When ScVO4 (I41/amd) is measured, the density is 3600 kg/m³. ScVO4 (space group P2/c) was studied in r2SCAN, where its theoretical density equals 4.34 g/cm^3, its decomposition energy ΔEd (compound minus competing phases) equals 57 meV atom⁻¹ and its crystal binding energy relative to isolated atoms equals 6.43 eV atom⁻¹.
Within r2SCANh, MgMo2O4 (space group Fd-3m) is found to have a computed direct band gap of 2.49 eV, a computed Eg (with SOC) of 2.48 eV, a theoretical density of 5.70 g/cm^3 and a decomposition energy ΔEd (compound minus competing phases) of 119 meV atom⁻¹.
LiHgPS4 (space group I-4) was studied in HSE06, where its computed band-gap energy equals 3.38 eV.
sodalite-type Sr4Al6WO16 (space group I-43m) was studied in DD-RSH-CAM with spin-orbit coupling, where its computed band-gap energy equals 7.73 eV.
Within r2SCAN+rVV10, a B interstitial defect (B_i) in BiIn3Te4 (space group I4/mmm) is found to have a binding energy for single-B insertion of -2.27 eV, a ΔV on adding one B atom of 34.1 Å³ and a change in total magnetization of the cell upon insertion of one B atom of 0.00 μ_B.
Sr3Pd2Cu3 (space group Cmcm) was studied in r2SCAN, where its shear modulus equals 22 GPa and its Young's modulus E equals 57 GPa.
Within r2SCAN+rVV10, KZr4Te8 (space group R-3m) is found to have a theoretical density of 5.00 g/cm^3, a decomposition energy ΔEd (compound minus competing phases) of 10 meV atom⁻¹, a crystal binding energy relative to isolated atoms of 4.55 eV atom⁻¹ and a density of states at the Fermi level of 0.40 per eV per atom.
A Li interstitial defect (Li_i) in Cd5Te4Se (space group P3m1) was studied in r2SCAN (remark: may include the filling of a band), where its binding energy for single-Li insertion equals 0.30 eV and its insertion voltage for a single Li atom equals 0.30 V.
Within r2SCAN, Ta2MoBe2 (space group P4/mbm) is found to have a theoretical density of 11.77 g/cm^3, a decomposition energy ΔEd (compound minus competing phases) of -21 meV atom⁻¹, a crystal binding energy relative to isolated atoms of 6.07 eV atom⁻¹ and a density of states at the Fermi level of 0.46 per eV per atom.
Within r2SCAN, Zr6C3O2 (space group C2/m) is found to have a theoretical density of 6.74 g/cm^3, a decomposition energy ΔEd (compound minus competing phases) of -25 meV atom⁻¹, a crystal binding energy relative to isolated atoms of 7.38 eV atom⁻¹ and a density of states at the Fermi level of 0.27 per eV per atom.
Within r2SCAN+rVV10, sulvanite Cu3NbTe4 (space group P-43m) is found to have a heat of formation of -0.10 eV atom⁻¹.
Within r2SCAN, Nb4V2Si5 (121) (space group Ibam) is found to have an E_vac − EF of 4.16 eV.
Sc2MoO6 (space group P4_2/mnm) was studied in r2SCAN, where its shear modulus equals 89 GPa and its Young's modulus E equals 233 GPa.
Within r2SCAN, an isolated C impurity in epsilon-TaN (space group P-62m) is found to have an enthalpy of solution of C substituting for N of -0.93 eV, a solution energy of C on the N site at saturation of 0.06 eV and a relaxation volume of C on the N site of 1.0 Å³.
TaW (space group Cmmm) was studied in r2SCAN, where its shear modulus equals 77 GPa and its Young's modulus E equals 209 GPa.
NdVO4 (space group I4_1/amd) was studied in r2SCAN, where its theoretical density equals 4.94 g/cm^3.
Within r2SCAN, Fe3Co (space group P6_3/mmc) is found to have a V/N of 11.7 Å^3/atom.
Y6Ir2O (space group P2_1/c) was studied in r2SCAN, where its bulk modulus K equals 76 GPa.
PrSn2 (space group Cmmm) was studied in r2SCAN (remark: 4f moments left out), where its net magnetic moment μ equals 0.00 μB/atom.
Sc4V23GaGe24 (110) (space group C2) was studied in r2SCAN, where its E_surf equals 1.72 J/m2.
Lu3Co2Al3 (space group Cmcm) was studied in r2SCAN, where its V/N equals 18.8 Å^3/atom.
Within r2SCAN, Nd5Ge3C (space group P63/mcm) is found to have a V/N of 25.5 Å^3/atom.
chalcopyrite ZnSnAs2 was studied in HSE06+D3, where its net magnetic moment μ equals 0.00 μB/atom.
MgZrMo3O12 (space group Pna2_1) was studied in HSE06, where its computed band-gap energy equals 5.05 eV.
Within DD-RSH-CAM with spin-orbit coupling, Cd2B2O5 (space group P-1) is found to have a computed band-gap energy of 6.23 eV.
Fe15NiP64 (space group C2) was studied in r2SCAN, where its heat of formation equals -0.31 eV atom⁻¹.
Si2SeS (space group Pmc21) was studied in r2SCAN+D4, where its heat of formation equals -0.05 eV atom⁻¹.
In experiments on Zn2GeO4 (R-3), the band gap is 4.9 eV (300 K). willemite-type Zn2GeO4 was studied in an optimally tuned hybrid with spin-orbit coupling, where its computed band-gap energy equals 5.36 eV.
Within HSE06, Cd2AsCl2 (space group P2_1/c) is found to have a computed direct band gap of 2.10 eV and a computed Eg (with SOC) of 1.91 eV.
Within r2SCAN+rVV10, Ti4SnC3 (space group P6_3/mmc) is found to have a computed band-gap energy of 0.00 eV.
Co3Ge4 (10-1) (space group C2/m) was studied in r2SCAN, where its E_surf equals 1.43 J/m2.
Sr2HfO4 (space group Pbam) was studied in HSE06, where its computed direct band gap equals 5.03 eV, its computed Eg (with SOC) equals 5.02 eV, its theoretical density equals 6.68 g/cm^3 and its decomposition energy ΔEd (compound minus competing phases) equals 39 meV atom⁻¹.